Calculated properties

crystal & case & functional & remark & result \\
\hline
AlN(0001) (initially 0.75 ML NH$_2$ + 0.25 ML NH$_3$ filling the Al top sites) with 3.0 Cl atoms per nm² in place of NH$_2$ & reaction NH2(surface) + 1/2 Cl2(g) → Cl(surface) + 1/2 N2(g) + H2(g), in-plane supercell area: 1.00 nm2 & RPBE//r²SCAN+rVV10 & not checked against measurements; the polar slab has an unscreened field & mean reaction energy (from zero up to this coverage) -1.04 eV \\
Al(110) slab, initially bare, with S surface coverage of 17.8 atoms per square nanometre & reaction H2S(g) → S(surface) + H2(g), in-plane supercell area: 0.90 nm2 & rev-vdW-DF2//r²SCAN+rVV10 & r2SCAN+rVV10 missed its lab check; a rebuilt layer, which a real surface needn't reach & mean reaction energy (from zero up to this coverage) -1.79 eV \\
GaN(0001) (initially 0.75 ML OH + 0.25 ML H$_2$O filling the Ga top sites) with 5.7 Cl atoms per nm² in place of OH & reaction OH(surface) + HCl(g) → Cl(surface) + H2O(g), in-plane supercell area: 1.05 nm2 & RPBE//r²SCAN+rVV10 & not checked against measurements; a rebuilt layer, which a real surface needn't reach; the polar slab has an unscreened field; the starting surface has a lower form & mean reaction energy (from zero up to this coverage) -0.40 eV; mean reaction energy (from 2.9 per nm² up to this coverage) -0.41 eV \\
rearranged, otherwise clean β-Ga$_2$O$_3$(010) slab with HBr adsorbed at an areal density of 0.7 nm⁻² & reaction HBr(g) → HBr(surface, split or whole), in-plane supercell area: 1.37 nm2 & rev-vdW-DF2//r²SCAN+rVV10 & not checked against measurements & mean reaction energy (from zero up to this coverage) -2.23 eV \\
bare buckled-dimer Si(100), p(2×2) cell, following fluorine adsorption to 5.1 × 10¹⁴ cm⁻² & reaction 1/2 F2(g) → F(surface), in-plane supercell area: 1.18 nm2 & r²SCAN+rVV10 & this method missed its lab check on metals & mean reaction energy (from zero up to this coverage) -4.87 eV; mean reaction energy (from 3.4 per nm² up to this coverage) -4.87 eV \\
4H-SiC(0001), with one H on each top Si atom, after adsorbing 4.1 HCl per nm² & reaction HCl(g) → HCl(surface, split or whole), in-plane supercell area: 0.98 nm2 & RPBE//r²SCAN+rVV10 & r2SCAN+rVV10 missed its lab check on metals; a rebuilt layer, which a real surface needn't reach; on the hexagonally stacked one of this polytype's two terraces & mean reaction energy (from zero up to this coverage) -0.17 eV; mean reaction energy (from 3.1 per nm² up to this coverage) -0.37 eV \\
surface obtained from bare rutile TiO$_2$(110) by removing 0.9 O per nm² and incorporating 2 F for every O lost & reaction O(surface) + 2 HF(g) → 2 F(surface) + H2O(g), in-plane supercell area: 1.15 nm2 & HSE06//r²SCAN+rVV10 & not checked against measurements; a rebuilt layer, which a real surface needn't reach; sensitive to the slab's thickness & mean reaction energy (from zero up to this coverage) -1.82 eV \\
a-HfO$_2$ (6.7 OH/nm²) with 1.7 HCl/nm² adsorbed & reaction HCl(g) → HCl(surface, split or whole), in-plane supercell area: 1.20 nm2 & r²SCAN+rVV10 & not checked against measurements; one patch of a glass that a learned potential made & mean reaction energy (from zero up to this coverage) -1.57 eV; mean reaction energy (from 0.8 per nm² up to this coverage) -1.24 eV \\
siloxane-bridged α-quartz SiO$_2$(0001) with 2.8 HBr/nm² adsorbed on the bare surface & reaction HBr(g) → HBr(surface, split or whole), in-plane supercell area: 1.44 nm2 & HSE06//r²SCAN+rVV10 & not checked against measurements; a rebuilt layer, which a real surface needn't reach & mean reaction energy (from zero up to this coverage) -0.46 eV; mean reaction energy (from 1.4 per nm² up to this coverage) -0.29 eV \\
initially bare (10$\bar{1}$0) surface of wurtzite ZnO, with 1.5 nm⁻² O each replaced by 2 F & reaction O(surface) + F2(g) → 2 F(surface) + 1/2 O2(g), in-plane supercell area: 1.34 nm2 & HSE06//r²SCAN+rVV10 & not checked against measurements & mean reaction energy (from zero up to this coverage) -4.80 eV \\
initially bare W(110), after adsorbing 1.2 Cl per nm² & reaction 1/2 Cl2(g) → Cl(surface), 0.85 nm² cell & rev-vdW-DF2//r²SCAN+rVV10 & r2SCAN+rVV10 missed its lab check & mean reaction energy (from zero up to this coverage) -2.82 eV \\
initially bare bixbyite In2O3(111), after adsorbing 10.1 H per nm² & reaction H(g) → H(surface), 1.78 nm² cell & HSE06//r²SCAN+rVV10 & not checked against measurements; a rebuilt layer, which a real surface needn't reach; electrons probably enter the slab's conduction band, so it's sensitive to the cell and method & mean reaction energy (from zero up to this coverage) -2.60 eV \\
Ir(111) slab, initially bare, with I surface coverage of 5.2 atoms per square nanometre & reaction HI(g) → I(surface) + 1/2 H2(g), in-plane supercell area: 0.76 nm2 & rev-vdW-DF2//r²SCAN+rVV10 & r2SCAN+rVV10 missed its lab check & mean reaction energy (from zero up to this coverage) -1.83 eV \\
rearranged form of amorphous InGaZnO4 with OH, after replacing 1.7 OH per nm² by F & reaction OH(surface) + 1/2 F2(g) → F(surface) + 1/2 O2(g) + 1/2 H2(g), 1.16 nm² cell & HSE06//r²SCAN+rVV10 & not checked against measurements; one patch of a glass that a learned potential made & mean reaction energy (from zero up to this coverage) -0.71 eV \\
Cu(111) slab, initially bare, with Cl surface coverage of 18.2 atoms per square nanometre & reaction Cl(g) → Cl(surface), in-plane supercell area: 0.66 nm2 & rev-vdW-DF2//r²SCAN+rVV10 & r2SCAN+rVV10 missed its lab check; a rebuilt layer, which a real surface needn't reach; r2SCAN+rVV10's magnetism here may be an artefact & mean reaction energy (from zero up to this coverage) -2.72 eV \\
bare buckled-dimer Ge(100), p(2×2) cell, following hydrogen adsorption to 12.5 × 10¹⁴ cm⁻² & reaction 1/2 H2(g) → H(surface), in-plane supercell area: 1.28 nm2 & RPBE//r²SCAN+rVV10 & r2SCAN+rVV10 missed its lab check on metals; a rebuilt layer, which a real surface needn't reach & mean reaction energy (from zero up to this coverage) -0.09 eV; mean reaction energy (from 9.4 per nm² up to this coverage) 0.26 eV \\
(0001) surface of β-Si$_3$N$_4$ bearing 6.0 NH$_2$ and 6.0 NH per nm², after 2.0 NH$_2$ per nm² were replaced by F & reaction NH2(surface) + 1/2 F2(g) → F(surface) + 1/2 N2(g) + H2(g), in-plane supercell area: 1.50 nm2 & RPBE//r²SCAN+rVV10 & not checked against measurements & mean reaction energy (from zero up to this coverage) -3.08 eV \\
Mo(110) slab, initially bare, with S surface coverage of 14.3 atoms per square nanometre & reaction H2S(g) → S(surface) + H2(g), in-plane supercell area: 0.84 nm2 & RPBE//r²SCAN+rVV10 & r2SCAN+rVV10 missed its lab check; a rebuilt layer, which a real surface needn't reach & mean reaction energy (from zero up to this coverage) -1.28 eV \\
monoclinic ZrO$_2$ with 5.3 S-for-O substitutions per nm² on its originally clean ($\bar{1}$11) facet & reaction O(surface) + H2S(g) → S(surface) + H2O(g), in-plane supercell area: 1.33 nm2 & rev-vdW-DF2//r²SCAN+rVV10 & not checked against measurements & mean reaction energy (from zero up to this coverage) 0.16 eV; mean reaction energy (from 3.0 per nm² up to this coverage) 0.48 eV \\
Ru(0001) slab, initially bare, with Cl surface coverage of 1.3 atoms per square nanometre & reaction Cl(g) → Cl(surface), in-plane supercell area: 0.76 nm2 & r²SCAN+rVV10 & this method missed its lab check & mean reaction energy (from zero up to this coverage) -4.13 eV \\
hydroxylated bixbyite Y$_2$O$_3$(111) surface bearing 3.1 bridging OH/nm², after 2.1 OH/nm² were substituted by Cl & reaction OH(surface) + HCl(g) → Cl(surface) + H2O(g), in-plane supercell area: 1.94 nm2 & RPA@PBEsol//r²SCAN+rVV10 & not checked against measurements & mean reaction energy (from zero up to this coverage) -0.89 eV \\
N-covered NiAl(110) at a coverage of 4.3 N atoms/nm², starting from the clean surface & reaction N(g) → N(surface), in-plane supercell area: 0.92 nm2 & r²SCAN+rVV10 & this method missed its lab check; a rebuilt layer, which a real surface needn't reach & mean reaction energy (from zero up to this coverage) -5.12 eV \\
hydroxylated α-Al2O3(0001), with 15.3 bridging OH per nm², after replacing 10.2 OH per nm² by Br & reaction OH(surface) + HBr(g) → Br(surface) + H2O(g), 1.37 nm² cell & RPBE//r²SCAN+rVV10 & not checked against measurements; a rebuilt layer, which a real surface needn't reach & mean reaction energy (from zero up to this coverage) 0.23 eV; mean reaction energy (from 5.1 per nm² up to this coverage) 0.31 eV \\
initially bare Si0.5Ge0.5(100), with buckled dimers (p(2×2)), after adsorbing 4.9 F per nm² & reaction 1/2 F2(g) → F(surface), in-plane supercell area: 1.23 nm2 & HSE06//r²SCAN+rVV10 & r2SCAN+rVV10 missed its lab check on metals; a rebuilt layer, which a real surface needn't reach; one random arrangement of the alloy & mean reaction energy (from zero up to this coverage) -4.37 eV; mean reaction energy (from 3.3 per nm² up to this coverage) -3.97 eV \\